First-principles data

rev-vdW-DF2 run on In3GaAs4 (space group R3m), +2.4% uniaxial strain along [0001] finished: elastic strain energy = 4.135 meV/atom, uniaxial stress (tension positive) = 2.026 GPa
PET-OMAD-S (machine-learned potential) run on ordered InP₀.₅As₀.₅ (space group P-4m2), +2% biaxial strain parallel to (001) finished: elastic strain energy = 4.841 meV/atom, avg. in-plane stress (+ = tension) = 1.433 GPa
PET-MAD-S 1.6 (machine-learned potential) run on Zr2CSn MAX phase (space group P63/mmc), -0.8% uniaxial strain along [11-20] finished: elastic strain energy = 0.722 meV/atom, uniaxial stress (tension positive) = -1.563 GPa
LDA run on rock-salt lead selenide, ε = +1.6% along [110], all other strain components zero finished: elastic strain energy = 1.977 meV/atom, uniaxial stress (tension positive) = 1.500 GPa